First-principles data

* Sc$_6$Rh$_5$Zn [Immm, #71]: DFT (r2SCAN) field gradient Vzz (Zn) -0.76 ×10²¹ V/m², field gradient's asymmetry (Zn) 0.36, quadrupole coupling size (Zn) 2.24 MHz, highest NQR line (Zn) 0.655 MHz
* Ti$_4$RhC$_2$S [P-6m2, #187]: DFT (r2SCAN) permittivity at 633 nm (ε1) 5.1, permittivity at 633 nm (ε2) 18
* BaPd$_2$In$_5$ [Immm, #71]: DFT (r2SCAN) volume 24 Å³ per atom
* MgNbNi$_2$ [P4/mmm, #123]: DFT (r2SCAN) permittivity at 633 nm (ε1) -7.0, permittivity at 633 nm (ε2) 17
* K$_5$NaF$_6$ [C2/m, #12]: DFT (r2SCAN) formation energy -2.9 eV per atom
* CaMg11Zn [C2/m]: DFT (r2SCAN) states at the Fermi level per eV per atom of its element (Ca 3d) 0.77, states at the Fermi level per eV per atom of its element (Zn 3d) 0.004
* ZrWMo [Imma, #74]: DFT (r2SCAN) (remark: metallic, and in good metals electrons carry most of the heat) bulk over shear modulus 2.75, longitudinal sound speed 5.28 km/s, transverse sound speed 2.61 km/s, mean sound speed 2.93 km/s, Debye temperature 331 K, minimum lattice thermal conductivity 0.84 W/(m K)
* Y$_5$RhAu$_2$ [Pbam, #55]: DFT (r2SCAN) absorption of a small sphere in water (400 to 700 nm) 23 μm²/μm³, absorption of a small sphere in water (700 to 1350 nm) 6.8 μm²/μm³
* HfGeTe [P4/nmm, #129]: r²SCAN+rVV10 resistivity times mean free path along worst axis 155 ×10⁻¹⁶ Ω m²
* Sr$_3$Al$_3$N$_5$ [P-1, #2]: DFT (r2SCAN) distance to the next valence band 0.10 eV
* Ta4WGeB2 [I4/mcm, No. 140]: DFT (r2SCAN) volume 14 Å³ per atom
* HfCr$_2$Al$_5$ [I4/mmm, #139]: DFT (r2SCAN) interband ε2 (0.5 eV) 37, interband ε2 (0.75 eV) 28, interband ε2 (1 eV) 36, interband ε2 (1.25 eV) 36, interband ε2 (1.5 eV) 29, interband ε2 (2 eV) 24
* Y4PtGa3 [Pmm2]: DFT (r2SCAN) bulk modulus 78 GPa
* Ti$_2$CrRh [P4/mmm, #123]: DFT (r2SCAN) Curie temperature 639 K, mean field temperature 827 K, Curie Weiss temperature 827 K, magnon bandwidth 426 meV
* Sr$_4$Fe$_3$ReO$_{12}$ [Im-3m, #229]: r²SCAN+U field gradient Vzz (Re) 0.00 ×10²¹ V/m²
* Sc$_6$AsS$_5$ [C2/m, #12]: DFT (r2SCAN) daylight through a 10 nm film 81 %, width of hyperbolic range 0.00 eV, mean interband ε2 from 800 to 2500 nm 3.3
* Ba$_6$Sr$_3$Mg [P2$_1$/m, #11]: DFT (r2SCAN) electrons per atom (filled shells, Ba 5p) 6.0, band centre from the Fermi level (filled shells, Ba 5p) -14.63 eV
* Hg$_3$VS$_2$F$_6$ [C2/m, #12]: r²SCAN+U+rVV10 shifted to the HSE06 gap refractive index at 589 nm (at 20° from c) 1.91, refractive index at 589 nm (along b) 2.07, refractive index at 589 nm (at 40° from a) 2.11
* CsNa$_3$Hg$_4$F$_{12}$ [Im-3, #204]: DFT (r2SCAN) field gradient Vzz (Cs) 0.00 ×10²¹ V/m², field gradient Vzz (Na) 2.53 ×10²¹ V/m², field gradient's asymmetry (Na) 0.02, quadrupole coupling size (Na) 6.37 MHz, highest NQR line (Na) 3.18 MHz, field gradient Vzz (F) 9.55 ×10²¹ V/m²
* Sr2Fe4GeP3 [Amm2]: DFT (r2SCAN) formation energy -0.6 eV per atom
* Zr$_2$CoB$_6$ [Pbam, #55]: DFT (r2SCAN) elastic constant (C44) 178 GPa, elastic constant (C55) 180 GPa, elastic constant (C66) 241 GPa
* AmTc$_2$O$_8$ [P-3m1, #164]: r²SCAN+rVV10 permittivity at 633 nm (ε1) 4.3, permittivity at 633 nm (ε2) 0.47
* GaPO$_4$ [I-4, #82]: DFT (r2SCAN) distance to the next valence band 0.01 eV
* C$_{20}$H$_{16}$O$_2$ [P-1, #2]: r²SCAN+rVV10 shifted to the HSE06 gap onset of direct absorption at 1 per μm 2.95 eV, calculated onset above band gap 0.03 eV, onset of direct absorption at 10 per μm 3.12 eV, direct absorption at 589 nm 0.00 per μm, efficiency of an ideal solar cell 0.5 μm thick by direct absorption 5.2 %